HSE predicts that N-decorated O vacancy near the interface of amorphous HfO₂ on amorphous InGaZn₄O₇ (a-InGaZn₄O₇ side of interface 1, d = 0.6 Å) (remark: one site in one model; the glass itself may hold the carrier; this method missed its lab check) has a transition level above valence band of amorphous InGaZn4O7 (+1/-1) of 1.71 eV.
TASK predicts that vacant O site near the boundary between non-crystalline Al₂O₃ and non-crystalline InGaZn₄O₇ (a-Al₂O₃ side of interface 2, d = 0.4 Å) (remark: one site in one model; a metastable level in HSE06; the same calculation in HSE06 missed its lab check) has a transition level above valence band of amorphous InGaZn4O7 (+1/0) of 1.38 eV.